formula; system; functional; transition-state energy relative to the adsorbed reactant [eV]; Ea of the reverse step, with the products adsorbed apart as the reference [eV]
the reaction NH3* → NH2* + H* on Mo(321) precovered with 1.2 C6H6 per nm²; 1.67 nm² cell; RPBE//rev-vdW-DF2; 0.66; 2.01